First-principles data

[MVS] HfTi2C (space group Cmmm): D(E) averaged from about 0.2 eV below to about 0.2 eV above EF = 0.628 states/eV per atom, average Fermi velocity = 3.296 10⁵ m/s
[PBEsol+DMFT] MoCo2 (space group Immm): maximum dynamically screened moment of a d shell in the paramagnetic state = 0.397 μ_B, largest instantaneous d-shell magnetic moment = 1.769 μ_B, quasiparticle mass enhancement = 1.663